amorphous HfO2 with 6.7 F per nm², MoO2Cl2 adsorbed on a full inhibitor layer of (dimethylamino)trimethylsilane (bound by SiMe3(NMe2) + F* → C2H6N* + SiC3H9F; 2.5 per nm²), less one molecule per cell,, 1.19 nm² cell, gas at 10 Pa / transition-state theory on HSE06-D3(BJ)//r2SCAN+rVV10 (remark: not checked against measurements; one patch of a glass that a learned potential made; the slab has a lower form; with estimated vibrations) / log10(equilibrium coverage) of the molecularly adsorbed species at 400 °C, as a fraction of sites and with reactions neglected: -3.4
bare Co(0001) surface, reaction Hf(OiPr)4 → C12H27HfO4* + H* (by C-H scission; Hf(OiPr)4 = tetraisopropoxohafnium), 1.47 nm² cell, gas at 10 Pa / transition-state theory on rev-vdW-DF2//r2SCAN+rVV10 (remark: this method missed its lab check on sticking probabilities; with estimated vibrations) / Arrhenius activation energy E<sub>a</sub> with the adsorbed state as initial state, T = 250 °C: 0.72 eV / decadic logarithm of the rate coefficient in s⁻¹ for reaction out of the adsorbed state at 250 °C: 6.3 / log10 of the reverse rate constant in s⁻¹ at 250 °C: 8.1 / log10 of the reaction probability per surface collision at 250 °C: 0.0
amorphous SiO2 with 4.1 OH per nm², reaction O-[C3H9Si]* + AlH3(NMe3) → O-AlH2(NMe3)* + [C3H9Si]H (AlH3(NMe3) = trihydrido(trimethylamine)aluminium) at a full inhibitor layer of (dimethylamino)trimethylsilane (bound by SiMe3(NMe2) + H* → SiC3H9* + C2H7N; 2.8 per nm²), less one molecule per cell,, 1.45 nm² cell / HSE06-D3(BJ)//r2SCAN+rVV10 (remark: not checked against measurements; one patch of a glass that a learned potential made; the slab has a lower form) / reaction energy from the separated reactants to the adsorbed products: -0.96 eV / reaction energy between isolated reactants and isolated products: -0.36 eV
bare C54-phase TiSi<sub>2</sub>(001), reaction Ru(EtCp)(dmpd) → Ru(EtCp)* + dmpd* (Ru(EtCp)(dmpd) = (2,4-dimethylpentadienyl)(ethylcyclopentadienyl)ruthenium), 1.57 nm² cell / rev-vdW-DF2//r2SCAN+rVV10 (remark: not checked against measurements; the slab has a lower form) / reaction energy from the separated reactants to the adsorbed products: -3.14 eV
amorphous Si<sub>3</sub>N<sub>4</sub> with 4.3×10¹⁴ cm⁻² NH<sub>2</sub> and 4.3×10¹⁴ cm⁻² NH, reaction N-H* + Al(iBu)3 → N-Al(iBu)2* + isobutane (Al(iBu)3 = triisobutylaluminium), 2.33 nm² cell / rev-vdW-DF2//r2SCAN+rVV10 (remark: r2SCAN+rVV10 missed its lab check on barriers; a lower path may exist; its edge-sharing tetrahedra may be unusually reactive; one patch of a glass that a learned potential made; the slab has a lower form) / E<sub>a</sub> from the adsorbed state: 1.16 eV / transition-state energy relative to the separated reactants: -0.62 eV
bare Cu(111) surface, reaction C4H7O2* → C4H7O* + O* at a full inhibitor layer of butanoic acid (bound by nPrCOOH → C4H7O2* + ½ H2; 6.1 per nm²), 1.48 nm² cell / transition-state theory on optB88-vdW//r2SCAN+rVV10 (remark: r2SCAN+rVV10 missed its lab check on layers' densities and losses; with estimated vibrations) / log10 of the forward rate constant in s⁻¹ at 250 °C: -7.6
amorphous MoO3 with 4.1 OH per nm² (a model of molybdenum's native oxide), carrying the product of Ru(chd)(CO)3 → Ru(chd)(CO)2* + CO, reaction Ru(chd)(CO)2* + H2 → Ru(chd)(CO)2(H2) (which leaves the surface), 1.46 nm² cell, gas at 10 Pa / transition-state theory on r2SCAN+rVV10 (remark: not checked against measurements; its electronic state is in doubt; one patch of a glass that a learned potential made; the precursor's own reaction is doubtful) / E<sub>A</sub> (Arrhenius) for volatile product desorption at 250 °C: 1.07 eV / log10(A<sub>des</sub> / s⁻¹) for the gaseous product at 250 °C: 16.7 / log10 of the first-order rate constant for desorption of the gaseous product in s⁻¹ at 250 °C: 6.4
amorphous Al<sub>2</sub>O<sub>3</sub> surface bearing 7.2 OH groups per nm², MoCl5 adsorbed on a full inhibitor layer of butyltrihydroxysilane (bound by Si(nBu)(OH)3 + OH* → SiC4H11O3* + H2O; 3.6 per nm²), 1.11 nm² cell / optB88-vdW//r2SCAN+rVV10 (remark: not checked against measurements; one patch of a glass that a learned potential made; the slab has a lower form) / adsorption energy of the intact molecule, negative when bound: -0.68 eV
pristine (100) surface of TiN, tricarbonyl(trimethylenemethane)ruthenium adsorbed on a full inhibitor layer of butanoic acid (bound by nPrCOOH → C4H7O2* + ½ H2; 5.6 per nm²), 1.78 nm² cell / optB88-vdW//r2SCAN+rVV10 (remark: not checked against measurements; its electronic state is in doubt) / adsorption energy of the intact molecule, negative when bound: -0.61 eV
bare W(110), reaction HfCp2Cl2 → Hf(C5H5)2Cl* + Cl* (HfCp2Cl2 = dichlorobis(cyclopentadienyl)hafnium) at a full inhibitor layer of aniline (bound by aniline → C6H6N* + ½ H2; 2.7 per nm²), 1.48 nm² cell, gas at 10 Pa / transition-state theory on optB88-vdW//r2SCAN+rVV10 (remark: not checked against measurements; from a constrained structure, not a true saddle; the top may be a constrained point on the way into the layer; with estimated vibrations) / Arrhenius activation energy E<sub>a</sub> with the adsorbed state as initial state, T = 250 °C: 0.15 eV / decadic logarithm of the rate coefficient in s⁻¹ for reaction out of the adsorbed state at 250 °C: 10.6 / log10 of the reverse rate constant in s⁻¹ at 250 °C: 10.9 / log10 of the forward turnover frequency in s⁻¹ at 250 °C, neglecting the reverse reaction: 4.1
bare Ru(0001), reaction [C6H15O3Si]* + HfCp2Me2 → Me* + [C6H15O3Si]Hf(C5H5)2Me* (HfCp2Me2 = bis(cyclopentadienyl)dimethylhafnium) at a full inhibitor layer of trimethoxy(propyl)silane (bound by Si(nPr)(OMe)3 → SiC6H15O3* + ½ H2; 1.9 per nm²), 1.57 nm² cell, gas at 10 Pa / transition-state theory on r2SCAN+rVV10 (remark: not checked against measurements; an unconfirmed saddle; the product can fall back, so it assumes a further step that takes 1 s; with estimated vibrations) / log10 of the site-normalized net reaction rate in s⁻¹ at 150 °C, with competing channels neglected: -10.4 / log10 of the site-normalized net reaction rate in s⁻¹ at 250 °C, with competing channels neglected: -11.2 / log10 of the site-normalized net reaction rate in s⁻¹ at 350 °C, with competing channels neglected: -11.7
disordered RuO2 layer on Ru(0001), with 3.8 OH per nm² (a model of ruthenium's native oxide), carrying the product of MoCl5 → MoCl4* + Cl*, reaction MoCl4* + H2 → MoHCl3* + HCl, 1.57 nm² cell, gas at 10 Pa / transition-state theory on rev-vdW-DF2//r2SCAN+rVV10 (remark: not checked against measurements; a lower path may exist; a structure isn't fully relaxed; its electronic state is in doubt; one patch of a glass that a learned potential made; the precursor's own reaction is doubtful) / Arrhenius activation energy E<sub>a</sub> with the adsorbed state as initial state, T = 250 °C: 1.09 eV / decadic logarithm of the rate coefficient in s⁻¹ for reaction out of the adsorbed state at 250 °C: 0.1 / log10 of the reverse rate constant in s⁻¹ at 250 °C: 10.1 / log10 of the reaction probability per surface collision at 250 °C: -14.0
O-Ru(cymene)(chd·H)*-decorated amorphous Ta<sub>2</sub>O<sub>5</sub> (4.7 OH per nm²), made by O-H* + Ru(cymene)(chd) → O-Ru(cymene)(chd·H)*, reaction Ru(cymene)(chd·H)* + H2 → RuH(cymene)(chd·H)* + H* (with that H on an atom that held the fragment), 1.27 nm² cell / r2SCAN+rVV10 (remark: one patch of a glass that a learned potential made; the slab has a lower form) / Bader atomic charge of the O atom taking part in the reaction, at the transition state: -1.08 e / Bader atomic charge of the Ru atom taking part in the reaction, at the transition state: 0.84 e
pristine (110) surface of NiAl, reaction Hf(NMe2)4 → C8H23HfN4* + H* (by C-H scission; Hf(NMe2)4 = tetrakis(dimethylamido)hafnium) at a full inhibitor layer of butanethiol (bound by BuSH → C4H9S* + ½ H2; 6.5 per nm²), 0.92 nm² cell / rev-vdW-DF2//r2SCAN+rVV10 (remark: not checked against measurements; a surface atom is drawn up, over an unknown barrier; crowded by its periodic images; from a constrained structure, not a true saddle; the inhibitors move aside, over an unknown barrier) / E<sub>a</sub> from the adsorbed state: 6.91 eV
Si(100)-(2×1) with one Si–NH<sub>2</sub> and one Si–H per dimer and all Si–NH<sub>2</sub> sites along the same edge of the row, reaction Si-H* + Ru(EtCp)2 → Si-Ru(EtCp)* + EtCpH (Ru(EtCp)2 = bis(ethylcyclopentadienyl)ruthenium) at a full inhibitor layer of butanethiol (bound by BuSH + NH2* → C4H9S* + NH3; 3.4 per nm²), less one molecule per cell,, 1.18 nm² cell / r2SCAN+rVV10 (remark: not checked against measurements) / reaction energy from the separated reactants to the adsorbed products: 0.25 eV
OH-terminated hexagonal La<sub>2</sub>O<sub>3</sub>(0001) at a coverage of 10.0 OH nm⁻², reaction O-H* + Ru(EtCp)2 → O-Ru(EtCp)* + EtCpH (Ru(EtCp)2 = bis(ethylcyclopentadienyl)ruthenium) at a full inhibitor layer of butanethiol (bound by BuSH + OH* → C4H9S* + H2O; 5.8 per nm²), 1.20 nm² cell, gas at 10 Pa / transition-state theory on optB88-vdW//r2SCAN+rVV10 (remark: not checked against measurements; crowded by its periodic images; from a constrained structure, not a true saddle; the slab has a lower form; the surface has many forms, and lower ones may exist; with estimated vibrations) / decadic logarithm of the rate coefficient in s⁻¹ for reaction out of the adsorbed state at 250 °C: -108.7
wurtzite CoO(0001) with 5.7 bridging OH per nm² (a model of native cobalt oxide), reaction [C6H5N]H* + MoO2Cl2 → [C6H5N]MoOCl2(OH)* at a full inhibitor layer of aniline (bound by aniline + OH* → C6H6N* + H2O; 3.6 per nm²), 1.40 nm² cell, gas at 10 Pa / transition-state theory on rev-vdW-DF2//r2SCAN+rVV10 (remark: not checked against measurements; an unconfirmed saddle; its electronic state is in doubt; this method nearly closes the oxide's gap; with estimated vibrations) / decadic logarithm of the rate coefficient in s⁻¹ for reaction out of the adsorbed state at 400 °C: -4.3
bare Rh(111) surface, reaction [C4H9S]* + HfCl4 → Cl* + [C4H9S]HfCl3 at a full inhibitor layer of butanethiol (bound by BuSH → C4H9S* + ½ H2; 7.0 per nm²), 0.99 nm² cell / optB88-vdW//r2SCAN+rVV10 (remark: not checked against measurements; an inhibitor lifts off the surface, over an unknown barrier; from a constrained structure, not a true saddle; its electronic state is in doubt; r2SCAN+rVV10's magnetism here may be an artefact) / transition-state energy relative to the separated reactants: 3.16 eV / E<sub>a</sub> from the adsorbed state: 3.54 eV
clean WC(0001) (W-terminated), reaction C4H12NSi* → CH3* + C3H9NSi* at a full inhibitor layer of (dimethylamino)trimethylsilane (bound by SiMe3(NMe2) → SiC4H12N* + CH3*; 1.1 per nm²), 0.88 nm² cell / transition-state theory on optB88-vdW//r2SCAN+rVV10 (remark: r2SCAN+rVV10 missed its lab check on layers' densities and losses; faster ways of decomposing weren't searched; the product can fall back, so it assumes a further step that takes 1 s; the products may lie far above their lowest places; with estimated vibrations) / log10 of the site-normalized net reaction rate in s⁻¹ at 150 °C, with competing channels neglected: 0.9 / log10 of the site-normalized net reaction rate in s⁻¹ at 250 °C, with competing channels neglected: 0.7 / log10 of the site-normalized net reaction rate in s⁻¹ at 350 °C, with competing channels neglected: 0.5 / log10 of the site-normalized net reaction rate in s⁻¹ at 450 °C, with competing channels neglected: 0.3
uncovered Ru(10-10) compared with a SiOCH surrogate, methylated amorphous SiO<sub>2</sub> carrying 2.8 Si-bound CH<sub>3</sub> and 1.4 OH per nm², initial uptake of bis(ethylcyclopentadienyl)ruthenium with no inhibitor, precursor at 10 Pa / transition-state theory on r2SCAN+rVV10 (no better than guessing on published processes) (remark: this method missed its lab check on sticking probabilities; first steps on ideal surfaces, not a film's selectivity; one patch of a glass that a learned potential made; the slab may have a lower form; this approach missed its lab check on selectivity; uptake on Ru(10-10) may be too high; uptake on SiOCH may be too high) / base-10 logarithm of the uptake rate on Ru(10-10) relative to SiOCH at 250 °C: 18.6 / base-10 logarithm of the uptake rate on Ru(10-10) relative to SiOCH at 350 °C: 15.6